First-principles data

Formula; Symmetry; System; Theory; Diagonal element of the isotropic on-site force-constant matrix of Be [eV/Å²]
3C-SiC; No. 216; beryllium on the silicon site (BeSi), charge state -2; DFT-HSE06; 10.9
zinc-blende AlP; F-43m; Be on Al's site, charge -1; DFT-HSE06; 7.4